When the point defect Cl_{S} in a sheet of Zr₂HfS₃Se₃ (1-in-12 replacement) is calculated with r²SCAN (remark: doubtful), the work function is 4.97 eV.

When the (112̄0) facet of Al₄Ni₂IrRu [R3̄m] (slab thickness = 10.4 Å) is calculated with DFT-LDA, the work function is 4.91 eV.